First-principles data

When Hf₃Zr₅N₈ (P6̄m2) (ordered, space group P6̄m2, 12% unlike pairs) is calculated with GGA-PBEsol (remark: doubtful: it includes the strain energy of another functional's geometry), the ΔEf is -2.13 eV atom⁻¹.
When Mg₂SSe (Cm) is calculated with vdW-DF-C09, the ΔEf is -1.43 eV atom⁻¹.